Computed values

peroxide-type STH defect (q = +2) in a-InGaZnO4, average for sites at the top of the valence band by HSE06 (relaxed in HSE06) (remark: a learned potential made the glass; not checked against measurements, and a related check on crystals missed) -> effective electron correlation energy (U) -0.62 eV